Computed values

compound  system  method  remark  E_max of the proposed path vs. gas-phase reactant [eV]
dissociation of adsorbed Ni(CO)4 into adsorbed Ni(CO)3 and CO on the Ni/Si-terminated NiSi(111) surface bearing 5.2 Cl atoms per nm²  slab cell with a surface area of 1.16 nm²  r2SCAN+rVV10//rev-vdW-DF2  the same calculation in rev-vdW-DF2 missed its lab check on clean surfaces' barriers; the barrier may be far too high, as the path may not begin at the reactant's lowest pose; the layer rearranges into a higher form than its reference, and a lower one may exist; the search may have missed a lower arrangement of the layer; the barrier may be far too high, as the top wasn't joined to the reactant; no saddle, as the path falls straight to the products  0.43
reaction Ir(C2H4)2(Cp)* → Ir(cyclo[CCHCHCHCH])(C2H4)2* + H* on Ir(211) precovered with 7.7 CO per nm²  slab cell with a surface area of 1.82 nm²  r2SCAN+rVV10//rev-vdW-DF2  the same calculation in rev-vdW-DF2 missed its lab check on clean surfaces' barriers; the barrier may be far too high, as the top wasn't joined to the reactant; any barrier to entering the layer is left out; no saddle, as the path falls straight to the products  -1.17
CoH(PF3)4* dissociation to CoH(PF3)3* and PF3* on the Si-terminated CoSi2(111) surface at a precoverage of 6.1 Co nm⁻²  slab cell with a surface area of 1.49 nm²  optB88-vdW//rev-vdW-DF2  the same calculation in rev-vdW-DF2 missed its lab check on clean surfaces' barriers; the program warned about an electronic state; no saddle, as the path falls straight to the products; further bonds break past the saddle  -1.13